| formula | symmetry | method | result |
|---|---|---|---|
| monoclinic PdAg10Sb | C2/m | PBEsol | net spin moment 0.0 μB per atom |
| cubic RbKSiF6 | F-43m | r2SCAN+U ΔSCF, scaled to measurement | estimated lowest Eu²⁺ 4f→5d absorption energy 3.86 eV |